Simulation summary

perovskite SrTiO3/BaTiO3 (111) superlattice, 1:1 cation layers per repeat, no external stress by r²SCAN+rVV10 (remark: not checked against measurements) -> total energy relative to the perovskite end members (0.5 SrTiO3 + 0.5 BaTiO3) 47.8 meV per formula unit